* trigonal Pt2SSe5Ta [No. 156]: DFT-LDA formation energy per atom -0.53 eV/atom
* monoclinic Al3AsS3 [No. 8]: r2SCAN meta-GGA formation energy per atom -1.05 eV/atom
* triclinic CdHg2S6Zn3 [No. 1]: AM05 (remark: doubtful: it includes the strain energy of another functional's geometry) formation energy per atom -0.50 eV/atom
* monoclinic Br4Cs2Pb [No. 12]: PET-MAD-S 1.6 (machine-learned potential) formation energy per atom -1.76 eV/atom